Computed values

At the RPBE//r2SCAN+rVV10 level, the reaction O-H* + TiCl4 → O-TiCl3* + HCl (first ligand exchange) on hydroxylated monoclinic ZrO2(-111), with 2.3 terminal OH, 2.3 bridging OH and 2.3 H2O per nm² (1.33 nm² cell) (remark: not checked against measurements; other bonds change too) shows a final-state energy with the by-product desorbed, referenced to the isolated reactants of 0.21 eV, a reaction energy ΔE from non-interacting reactants to adsorbed products, desorption not included of 0.25 eV and an energy of desorption of the volatile reaction product of -0.04 eV. At the r2SCAN+rVV10 level, the reaction H* + H* → H2(g) (recombinative desorption) at two bonded surface atoms (In-H and N-H) on otherwise bare InN(112̄0) (surface supercell of 1.40 nm²) (remark: not checked against measurements) shows a ΔE to the non-interacting products (reaction energy) of 1.41 eV, a ΔE_rxn (adsorbed products, before desorption) of 1.28 eV and a desorption energy of the volatile product of 0.13 eV. According to HSE06-D3(BJ)//r2SCAN+rVV10 with a CCSD(T) cluster correction, the reaction N-SiH2I* + NH2 → N-SiH2(NH2)* + I (ligand's substitution by a radical; following N-H* + SiH2I2 → N-SiH2I* + HI; the grafted Si is bonded to one NH of the surface) on β-Si₃N₄(0001) slab with 6.0 NH₂ and 6.0 NH surface sites per nm² (simulation cell of area 1.50 nm²) (remark: not checked against measurements; the products apart lie too high, without the free I atom's spin-orbit coupling) has a final-state energy with the by-product desorbed, referenced to the isolated reactants of -1.01 eV. At the r2SCAN+rVV10//rev-vdW-DF2 level, the reaction CH3N(CH2)CH2* → CH2N(CH2)CH2* + H* on Pt(111) (remark: not checked against measurements) shows a reaction energy with each species adsorbed separately of -0.41 eV. According to RPBE//rev-vdW-DF2, the reaction CH3CH(CH2)CH3* → CH3C(CH2)CH3* + H* on Al-terminated θ-CuAl2(001) precovered with 2.7 (Cp) per nm² (1.83 nm² cell) (remark: not checked against measurements; the layer rearranges into a higher form than its reference, and a lower one may exist) has a reaction energy with each species adsorbed separately of -0.22 eV. According to r2SCAN+rVV10//rev-vdW-DF2, the Langmuir–Hinshelwood reaction between Al(N(CH₃)₂)2* and RuCl₄* yielding Al(N(CH₃)₂)2Cl* and RuCl₃* on the Al/Ru-terminated RuAl(110) slab (remark: this method puts whole depositions too far uphill; the slab's lower magnetic state isn't used) has a reaction energy with each species adsorbed separately of -0.16 eV. According to optB88-vdW//rev-vdW-DF2, CH* → C* + H* on Si/Ti-terminated Ti₅Si₃(0001) (remark: not checked against measurements; the program warned about an electronic state; an adsorbed atom has sunk below the surface) has a reaction energy with each species adsorbed separately of -3.03 eV. According to rev-vdW-DF2, N₂O* → N₂* + O* on Ru(0001) at a MeCp precoverage of 1.9 nm⁻² (A = 1.59 nm²) (remark: not checked against measurements) has a reaction energy with each species adsorbed separately of -2.73 eV. At the r2SCAN+rVV10 level, the reaction Cl* + H* → HCl(g) (recombinative desorption) at two top atoms that face each other across a trough (Si-Cl and Si-H) on Si(110) with H termination away from the reaction site (surface supercell of 1.25 nm²) (remark: not checked against measurements) shows a ΔE to the non-interacting products (reaction energy) of 3.12 eV, a ΔE_rxn (adsorbed products, before desorption) of 2.89 eV and a desorption energy of the volatile product of 0.22 eV. At the r2SCAN+rVV10//rev-vdW-DF2 level, CH₃CH₂CH* dissociating to CH₃CH₂C* + H* on Al/Cu-terminated η2-CuAl(001) (b < c < a) (remark: not checked against measurements) shows a reaction energy with each species adsorbed separately of 0.44 eV. According to RPBE//rev-vdW-DF2, HCOOH* → HCOO* + H* on Rh(211) precovered with 1.7 hfac nm⁻² (1.78 nm² cell, hfac: hexafluoroacetylacetonate) (remark: not checked against measurements; the layer has a lower arrangement that the search missed; the search may have missed a lower arrangement of the layer) has a reaction energy with each species adsorbed separately of -0.76 eV. At the rev-vdW-DF2 level, SiHCl₃* → SiHCl₂* + Cl* over Si-terminated tetragonal MoSi₂(112) in the presence of 2.4 (CH₃)₃CN per nm² (A = 1.65 nm²) (remark: not checked against measurements; the layer rearranges into a higher form than its reference, and a lower one may exist) shows a reaction energy with each species adsorbed separately of -0.78 eV. According to rev-vdW-DF2 on r2SCAN+rVV10 geometries, the reaction Se-Se + H2S → Se-SH + H-Se of one molecule with one Se-Se bond in GeSe₂ glass (at one 2.36 Å bond picked as typical, with the attacked Se bonded to 1 Ge and 1 Se, and the leaving Se to 1 Se and 1 Ge at an angle of 101° to the bond) (remark: the same calculation in r2SCAN+rVV10 missed its lab check on reaction energies; a learned potential made the glass) has an energy of the product minus that of the free molecule plus the empty glass of 0.23 eV. At the ωB97M-V//r2SCAN+rVV10 level, the ligand transfer F* + TiCl4 → Cl* + TiFCl3, which hands Cl to the added Al atom (originally bonded to 5 F; already with 2 Cl in place of as many F) on α-AlF3(01-12) with one added AlF3 unit (1.92 nm² cell) (remark: not checked against measurements; other bonds change too; the product has a lower form) shows an energy change of reaction, separated reactants to products after desorption of 0.82 eV and an energy to desorb the gaseous product of 2.03 eV. According to rev-vdW-DF2, SiHCl₃* → SiHCl₂* + Cl* on Co/Si-terminated CoSi(100) with 3.4 preadsorbed CO per nm² (A = 1.17 nm²) (remark: not checked against measurements; an adsorbed state may be short-lived) has a reaction energy with each species adsorbed separately of -0.41 eV. At the rev-vdW-DF2 on r2SCAN+rVV10 geometries level, the reaction Hf-O + H2S → Hf-SH + H-O of one molecule with one Hf-O bond in amorphous HfO2 (at one 2.08 Å bond picked for a low transition state and for a low product, with the attacked Hf bonded to 6 O, and the leaving O to 3 Hf at angles of 106° and 147° to the bond) (remark: the same calculation in r2SCAN+rVV10 missed its lab check on reaction energies; a learned potential made the glass; other bonds change too; the search is unsure in glasses with a metal; the attacked bond doesn't fully break) shows an energy of the product minus that of the free molecule plus the empty glass of 0.22 eV. According to RPBE//rev-vdW-DF2, the reaction Ni(EtCp)2* → Ni(EtCp)* + (EtCp)* on Al-terminated Ni2Al3(10-11) (remark: this method puts whole depositions too far uphill) has a reaction energy with each species adsorbed separately of -2.78 eV. At the HSE06-D3(BJ)//r2SCAN+rVV10 with a CCSD(T) cluster correction level, the etch step (*Ge)SiH3 → *GeH + SiH2(g) (SiH2 leaving) on Ge(111), with one H on each top Ge atom (1.25 nm² cell) (remark: r2SCAN+rVV10 missed its lab check on desorption) shows a net energy change of the reaction ending in isolated products of 2.96 eV. At the optB88-vdW//rev-vdW-DF2 level, the decomposition of adsorbed MoP(PF₃)₄ to adsorbed MoP(PF₃)₃ and PF₃ over the Mo/N-terminated (001) surface of β-Mo₂N (remark: this method puts whole depositions too far uphill; a pose with a barely broken bond is lower) shows a reaction energy with each species adsorbed separately of -1.15 eV. According to r2SCAN+rVV10//rev-vdW-DF2, SiH₃N(CH₃)₂* → N(CH₃)₂* + SiH₃* on the Ni/Si-terminated NiSi(010) surface (b < a < c) (remark: not checked against measurements; a pose with a barely broken bond is lower) has a reaction energy with each species adsorbed separately of -0.10 eV. According to RPBE//r2SCAN+rVV10, the reaction SiH2Cl* → SiHCl* + H* (decomposition of an adsorbed fragment; the group's H moves to a surface Si atom that is three or more bonds from its site, and its Si atom bonds to a surface C atom that is two bonds from its site) at the two atoms of one dimer (Si-SiH2Cl and Si-Cl) on otherwise clean Si(001)-2×1, with one C atom in the nearest like top site that isn't bonded to the site (2.36 nm² cell) (remark: not checked against measurements; the reference surface relaxed to a lower form) has an energy change of the reaction of -0.14 eV and a best-site reaction energy to the product, among the sites sampled of -0.68 eV. At the RPBE//r2SCAN+rVV10 level, the reaction WF5* → WF4* + F* (further dissociation; following WF6 → WF5* + F*; the grafted W is bonded to one O of the surface) on wurtzite-structured ZnO(101̄0) with no adsorbates (surface supercell of 1.34 nm²) (remark: not checked against measurements; the initial surface has a lower form) shows an energy change of the reaction of 0.06 eV and a best-site reaction energy to the product, among the sites sampled of -1.10 eV. At the rev-vdW-DF2//r2SCAN+rVV10 level, the etch step *CoF + *F → CoF2(g) (the Co is an adatom, and takes F from the terrace) on F-covered Co(0001) (1.2 F atoms per nm² on the terrace) (cell area 0.84 nm²) (remark: not checked against measurements; the initial surface has a lower form) shows a ΔE_reaction (product adsorbed, most stable form found) of -0.11 eV. At the r2SCAN+rVV10//rev-vdW-DF2 level, the reaction cyclo[CH(Si)CHCHCHCH]* → (Cp)* + Si* on Si-terminated HfSi(210) (axes b < c < a) (remark: not checked against measurements) shows a reaction energy with each species adsorbed separately of -0.92 eV.